1. H-covered Si(001)-2×1, strained by −1.5% in its plane, reaction H* + H* → H2(g) (recombinative desorption; both atoms leave one Si atom) with both atoms from the first of two neighbouring top atoms that aren't dimerised (SiH-H and SiH-H), 2.29 nm² cell: transition-state theory on ωB97M-V//r2SCAN+rVV10 with a CCSD(T) cluster correction (remark: r2SCAN+rVV10 missed its lab check on barriers; a higher saddle may lie on the way) log₁₀ of the first-order rate constant for barrier crossing at 400 °C, in s⁻¹ -1.6, log₁₀ of the first-order rate constant for barrier crossing at 600 °C, in s⁻¹ 2.2, log₁₀ of the first-order rate constant for barrier crossing at 800 °C, in s⁻¹ 4.6, log₁₀ of the first-order rate constant for barrier crossing at 1000 °C, in s⁻¹ 6.3